formula, symmetry, case, theory, work function [eV]
Fe1 Mn1 Si2, P2_1, (10-1) face, r²SCAN, 4.87
O2 Ti5, C2/c, (510) face, r²SCAN, 3.90
Nb8Tc, I4/mmm, (631) surface, r²SCAN, 3.75
Al2 N1 Sc6, Fm-3m, (110) face, r²SCAN, 3.38